First-principles data

formula; system; functional; remark; oxygen-17 quadrupolar coupling C_Q [MHz]
a-InGaZnO4 (cooling rate 270 K/ps); "O atom (bonded to 2 In and 2 Zn; 3.98 Å from the defect) at interstitial H (charge +1; as a hydroxyl; nearest metals Ga at 2.4 Å, Zn at 2.5 Å, Zn at 2.6 Å, In at 2.9 Å and Zn at 2.9 Å)"; HSE06 on r2SCAN geometries; "such values missed their lab check; a learned potential made the glass; includes a lasting rearrangement of the glass"; 2.28